First-principles data

Q: What does EV93 give for Au$_{2}$SnS$_{2}$Se (Cmc2$_{1}$)?
A: The harmonic average of the effective mass of holes over crystal directions is 1.111 m_0.

Q: What does PBEsol give for CsZnTlCl$_{4}$ (I4mm)?
A: The wavenumber of the lowest-lying optical phonon at the Brillouin zone centre (negative if imaginary) is 16.48 cm^-1, the ⟨ε$_{∞}$⟩ is 3.540, the directionally averaged long-wavelength refractive index is 1.881 and the optical anisotropy Δn (n$_{e}$ − n$_{o}$) is -0.072.

Task: estimate the r²SCANh result for ScInZnSe3 (Cmcm) (+1% biaxial strain in the (010) plane).
Answer: calculated direct gap E$_{g}$,dir 2.027 eV, E$_{strained}$ − E$_{unstrained}$ 1.352 meV per atom and ⟨σ$_{∥}$⟩ (tension positive) 0.859 GPa

Q: What does sX-LDA give for rock-salt GaN (Fm-3m) (+1% uniaxial strain along [001])?
A: The calculated E$_{g}$ is 1.54 eV.
As measured, unstrained GaN (P63mc) has a band gap of 3.3 eV (0 K, direct).

Task: estimate the WC result for K2SBr6 (Fm-3m).
Answer: heat of formation -0.95 eV atom⁻¹

Task: estimate the HSEsol result for Mg$_{2}$La$_{2}$Pd (I4/mmm) (-1.5% equibiaxial strain in (001)) (remark: doubtful).
Answer: E$_{strained}$ − E$_{unstrained}$ 2.198 meV per atom

Q: What does MACE-MPA-0 (machine-learned potential) give for BaAl2PtAu (I4mm)?
A: The heat of formation is -0.77 eV atom⁻¹.

Q: What does r2SCAN give for ZrIn$_{2}$Ga (I4/mmm)?
A: The volume is 20.6 Å³ per atom.